O diffusion from a deeper to a shallower site at Al/Ir-terminated IrAl(110) (the most weakly bound atom of an adsorbed layer of 9.8 O atoms/nm² (5 per cell), with the others left on the surface, from its most stable site up to 2.15 Å deep to that on the surface) was studied in rev-vdW-DF2 (remark: not checked against measurements; the saddle leads to a state with another adatom moved), where its overall activation energy (no ZPE) equals 0.34 eV, its ZPE correction to Ea equals -0.01 eV and its preexponential factor A at 300 °C equals 6.7e+12 s⁻¹.
the aqueous equilibrium [Ge(OH)6]²⁻ + C2H5NO2 ⇌ [Ge(C2H4NO2)(OH)5]²⁻ + H2O (ligand, in any protonation state: glycinate) was studied in ωB97M-V/SMD//B3LYP-D4 with 12 explicit outer waters (remark: not checked against measurements, and ωB97M-V/SMD's mean absolute error on binding constants is 1.8 log units), where its decadic logarithm of Keq at 25 °C equals 1.4 and its standard Gibbs free energy of reaction at 25 °C equals -8.1 kJ mol⁻¹.
an isolated pair of neutral Au and Tl atoms (lowest electronic state found) was studied in scalar-relativistic r²SCAN, where its ε_HOMO(R = 1 Å) equals -6.74 eV, its ε_HOMO(R = 1.1 Å) equals -6.48 eV, its ε_HOMO(R = 1.2 Å) equals -5.80 eV, its ε_HOMO(R = 1.3 Å) equals -5.03 eV, its ε_HOMO(R = 1.4 Å) equals -4.42 eV and its ε_HOMO(R = 1.5 Å) equals -4.02 eV.
O at the Σ3 (112)[1-10] symmetric tilt grain boundary (coherent twin) in bcc Mo (interstitial, 8.22 solute atoms per nm²) was studied in PBEsol + Landauer transport (remark: the same calculation in r2SCAN missed its lab check on pure metals' clean boundaries; may not be converged), where its change in specific resistance relative to the clean grain boundary equals 0.496 fΩ m², its AR equals 1.14 fΩ m², its mean reflection coefficient for electrons equals 58.7 % and its G/A (Landauer) equals 0.5124 ×10¹⁵ S/m².